Calculated properties

r2SCAN gives a (101) slab of chromatite (CaCrO₄) (top layer Ca, then 2 O, from the bulk band edges) an ionization potential of 6.17 eV.
r²SCAN+rVV10 gives C₆H₄AgN₅(011) surface in P-1, #2 (top layer H, then CH, CH, C and CN, from the bulk band edges) an ionization potential of 5.40 eV.
HSE06 gives CuMgVO₄(112) surface in Cmcm, #63 (top layer 2 O, then O, from the bulk band edges) an ionization potential of 5.86 eV.
HSE06 gives C₁₈H₆Ca₃O₁₂(10-14) surface in R-3, #148 (top layer O (out of CaO), then HCO (out of H₂C₄O), half a layer of C₄O₂, HC₃ (out of H₂C₄O), Ca (out of CaO) and 2 C, from the bulk band edges) an ionization potential of 7.91 eV.
HSE06 predicts that Zn₂Mo₃O₈(11-20) surface in P6₃mc, #186 (top layer O, then half a layer of O and Mo, from the bulk band edges) has an ionization potential of 6.29 eV. Experimentally, Zn2Mo3O8 (P63mc) has an ionisation energy of 6.3 eV (polycrystalline film, unintentionally n-type).
r2SCAN gives Ag₂GeS₃(110) surface in Cmc2₁, #36 (top layer GeS₂, then Ag, from the bulk band edges) an ionization potential of 5.87 eV.
HSE06 gives chalcopyrite ZnSnN₂(101) surface (top layer half a layer of N, then Zn, N and Sn, from the bulk band edges) an ionization potential of 6.35 eV.
r2SCAN gives Ba₈HfTi₇O₂₄(100) surface in I4mm, #107 (top layer Ba₈O₈, then HfTi₇O₁₆, from the bulk band edges) an ionization potential of 3.06 eV.